the reaction Hf(NH)I* → Hf(HI)N* on Hf/N-terminated HfN(100); optB88-vdW//rev-vdW-DF2 (remark: this method puts whole depositions too far uphill; the program warned about an electronic state); ΔrE for separately adsorbed species: 3.08 eV
SiOCH model surface of methylated a-SiO2 (2.8 Si-CH3/nm², 1.4 OH/nm²), reaction O-H* + Ru(dmbd)(CO)3 → O-Ru(CO)3(dmbd·H)* (Ru(dmbd)(CO)3 = tricarbonyl(2,3-dimethylbutadiene)ruthenium) at a full inhibitor layer of acetic acid (bound by AcOH + OH* → C2H3O2* + H2O; 0.7 per nm²), 1.45 nm² periodic slab model; HSE06-D3(BJ)//r2SCAN+rVV10 (remark: not checked against measurements; one patch of a glass that a learned potential made; the slab may have a lower form); reaction energy before product desorption, relative to the separated reactants: 1.59 eV
reaction AlCpCl2* → AlCpCl* + Cl* on Al/Sc-terminated Al3Sc(111); rev-vdW-DF2 (remark: this method puts whole depositions too far uphill); ΔrE for separately adsorbed species: -0.12 eV
the reaction Al(N(CH3)2)2F* → Al(N(CH3)2)F* + N(CH3)2* on Al-terminated Al3Ti(110); optB88-vdW//rev-vdW-DF2 (remark: this method puts whole depositions too far uphill); ΔrE for separately adsorbed species: 0.18 eV
otherwise clean silicon (001)-2×1 surface with one antimony atom just beneath the site, reaction H* + H* → H2(g) (recombinative desorption) at the two atoms of one dimer (Si-H and Si-H), 2.36 nm² simulation cell; RPBE//r2SCAN+rVV10 (remark: not checked against measurements); E_rxn to fully separated products: 1.72 eV; E_rxn, adsorbed final state, no desorption: 1.76 eV; desorption energy of the gas-phase product: -0.04 eV
the reaction MoHCp(CO)2* → MoCp(CO)2* + H* on Mo(110); RPBE//rev-vdW-DF2 (remark: this method puts whole depositions too far uphill); ΔrE for separately adsorbed species: -0.36 eV
amorphous Si3N4 with 4.3 NH2 and 4.3 NH per nm², reaction N-H* + Mo(NtBu)2(NMe2)2 → N-Mo(NtBu)2(NMe2)* + HNMe2 (Mo(NtBu)2(NMe2)2 = bis(tert-butylimido)bis(dimethylamido)molybdenum), 2.33 nm² cell; r2SCAN+rVV10 (remark: not checked against measurements; its edge-sharing tetrahedra may be unusually reactive; one patch of a glass that a learned potential made; the gaseous product is hardly bound there; the slab has a lower form); reaction energy before product desorption, relative to the separated reactants: -0.70 eV
the reaction CoCp(CO)2* + H* → Co(CO)2* + CpH* on Co(0001); r2SCAN+rVV10//rev-vdW-DF2 (remark: this method puts whole depositions too far uphill; its magnetic state may differ from rev-vdW-DF2's); ΔrE for separately adsorbed species: 0.67 eV
dissociation of adsorbed SiCl2F into SiCl2* and F* on Si-terminated TaSi2(10-12); optB88-vdW//rev-vdW-DF2 (remark: not checked against measurements); ΔrE for separately adsorbed species: 0.26 eV
bare Ru(0001) slab, reaction MoO2Cl2 → MoOCl2* + O* at a full inhibitor layer of bis(dimethylamino)dimethylsilane (bound by SiMe2(NMe2)2 → SiC6H17N2* + ½ H2; 1.9 per nm²), 1.57 nm² periodic slab model; r2SCAN+rVV10 (remark: not checked against measurements; the inhibitors move aside, over an unknown barrier); reaction energy before product desorption, relative to the separated reactants: -2.34 eV
the reaction Al(N(CH3)2)3* + TiCl4* → Al(N(CH3)2)3Cl* + TiCl3* on Al-terminated γ-TiAl(110); RPBE//rev-vdW-DF2 (remark: this method puts whole depositions too far uphill; may include the slab's own magnetism); ΔrE for separately adsorbed species: 0.36 eV
H-terminated Si(100)-(2×1), one H per surface dimer atom, reaction Hf(MeCp)2Me(OMe) → Hf(MeCp)2(OMe)* + Me* (opening one of the surface's Si-Si bonds; Hf(MeCp)2Me(OMe) = methoxo(methyl)bis(methylcyclopentadienyl)hafnium), 1.18 nm² periodic slab model; ωB97M-V//r2SCAN+rVV10 (remark: not checked against measurements); reaction energy before product desorption, relative to the separated reactants: -0.88 eV
CHCHCHCCHO* → CHCHCHCCO* + H* on Cu(111); r2SCAN+rVV10//rev-vdW-DF2 (remark: not checked against measurements); ΔrE for separately adsorbed species: 0.34 eV
reaction SiCl2CH2CHCH2* → CH2CHCH2* + SiCl2* on Ni-terminated δ-Ni2Si(100) (axes b < a < c); rev-vdW-DF2 (remark: not checked against measurements); ΔrE for separately adsorbed species: 0.30 eV
dissociation of adsorbed Al(CH3)I2 into Al(CH3)I* and I* on Al-terminated θ-CuAl2(001); RPBE//rev-vdW-DF2 (remark: this method puts whole depositions too far uphill); ΔrE for separately adsorbed species: 0.06 eV
reaction N2* → 2 N* on Si-terminated tetragonal MoSi2(112) precovered with 16.9 Si per nm², periodic surface cell of 1.24 square nanometres; optB88-vdW//rev-vdW-DF2 (remark: not checked against measurements; the surface itself rearranges; the layer rearranges into a lower form than its reference; the layer has a lower arrangement that the search missed); ΔrE for separately adsorbed species: -1.46 eV
the reaction cyclo[CH(SiCl)CHCHCHCH]* → cyclo[CH(Si)CHCHCHCH]* + Cl* on Ru/Si-terminated CsCl-type RuSi(110); RPBE//rev-vdW-DF2 (remark: not checked against measurements); ΔrE for separately adsorbed species: 1.08 eV
decomposition of adsorbed CHNH to adsorbed CH and adsorbed NH on Co/Si-terminated CoSi(100); optB88-vdW//rev-vdW-DF2 (remark: not checked against measurements); ΔrE for separately adsorbed species: -0.06 eV
bare Ge(111), with adatoms and rest atoms (2×2), etch step NF3(g) → F (on 1 Ge) + NF2 (near the surface, with no covalent bond to it) (NF3 breaking its N-F bond), 1.66 nm² cell; HSE06-D3(BJ)//r2SCAN+rVV10 (remark: not checked against measurements; the path was followed in a higher electronic state); energy of reaction, separated reactants to product: -1.93 eV
CH3CH2CHC* → CH3CHCHC* + H* on Ni(111); RPBE//rev-vdW-DF2 (remark: not checked against measurements); ΔrE for separately adsorbed species: 0.38 eV
the reaction CH2N* → CH2* + N* on Si-terminated NbSi2(10-12); optB88-vdW//rev-vdW-DF2 (remark: not checked against measurements; the surface itself rearranges); ΔrE for separately adsorbed species: -0.51 eV
bond-breaking step that turns adsorbed Ti(NH)F3 into adsorbed Ti(NH)F2 plus fluorine adatom on N/Ti-terminated TiN(100); rev-vdW-DF2 (remark: this method puts whole depositions too far uphill); ΔrE for separately adsorbed species: 0.83 eV
Re(0001) with 1.0 F per nm² on its terrace, etch step *ReF5 + *F → ReF6(g) (the Re is an adatom, and takes F from the terrace), 1.05 nm² cell; rev-vdW-DF2//r2SCAN+rVV10 (remark: not checked against measurements; the open-shell product is less sure); ΔE to the separated products: 3.04 eV; desorption energy of the volatile product: 2.07 eV
(-111) facet of monoclinic HfO2 bearing 2.3 terminal and 2.3 bridging hydroxyl (OH) groups per square nanometer, reaction Hf(NMe2)4 → HfC6H18N3* + C2H6N(H)* (in which the surface's O-H bond parts, with what it took from the surface in brackets; Hf(NMe2)4 = tetrakis(dimethylamido)hafnium), 1.31 nm² periodic slab model; r2SCAN+rVV10 (remark: not checked against measurements); energy of the adsorbed products relative to the separated reactants, with surface annealing: -4.97 eV